We ran DFT-r2SCAN on Ni7Sn2GeAs2 [I4/mmm] and found that its average QTAIM charge of Ni is -0.11 e, its average QTAIM charge of Sn is 0.41 e, its average QTAIM charge of Ge is 0.19 e and its average QTAIM charge of As is -0.12 e.